Calculated properties

When FeInIrO6 [P-31c] is calculated with DFT-HSE06, the magnitude of the largest Fe magnetic moment within atomic spheres is 4.08 μB, the magnitude of the largest Ir magnetic moment within atomic spheres is 1.15 μB and the magnitude of the largest O magnetic moment within atomic spheres is 0.21 μB.
When monoclinic CaNiNpO₆ [C2/c] is calculated with DFT-HSE06, the magnitude of the largest Ni magnetic moment within atomic spheres is 0.88 μB.
We ran DFT-HSE06 on monoclinic Mg₂Ni(SeO₃)₂Cl₂ [C2/m] and found that its magnitude of the largest Ni magnetic moment within atomic spheres is 1.70 μB.
When monoclinic Ba₅(AsO₄)₃S [P2₁/m] is calculated with DFT-HSE06, the magnitude of the largest S magnetic moment within atomic spheres is 0.77 μB.
We ran DFT-HSE06 on triclinic CuSb₆O₈(SO₄)₂ [P-1] and found that its magnitude of the largest Cu magnetic moment within atomic spheres is 0.75 μB.
We ran DFT-HSE06 on monoclinic BaCu₂(TeO₃)₂Cl₂ [P2₁] and found that its magnitude of the largest Cu magnetic moment within atomic spheres is 0.74 μB.
When Na2Sc2VO6 [C2/m] is calculated with DFT-HSE06, the magnitude of the largest V magnetic moment within atomic spheres is 0.79 μB.
We ran DFT-HSE06 on AgAu2F8 [P21/c] and found that its magnitude of the largest Ag magnetic moment within atomic spheres is 0.63 μB.